Computed values

Compound, Symmetry, System, Functional, Result
tetragonal ScAgCr2O8, "I-4m2, No. 119", at 8 GPa, PBEsol, hole eff. mass (directional harmonic avg.) 1.736 m0
rhombohedral RbK4CuBi2, "R-3m, No. 166", -, r2SCAN, hole eff. mass (directional harmonic avg.) 0.780 m0; GH 4.37 GPa; Hill-averaged Young's modulus 11.99 GPa; stiffness matrix element C11 30.93 GPa; stiffness matrix element C12 10.99 GPa
monoclinic Li2CuTaS4, "Pc, No. 7", -, PET-MAD-S 1.6 (machine-learned potential), GH 16.21 GPa; Hill-averaged Young's modulus 43.17 GPa; ν (Hill average) 0.331; vL (polycrystal) 4.065 km s⁻¹; shear sound speed (polycrystalline) 2.042 km s⁻¹; ΘD (elastic) 248.6 K
cubic Co7Sn, "Fm-3m, No. 225", -, PBEsol, magnetic moment 1.2 Bohr magnetons per atom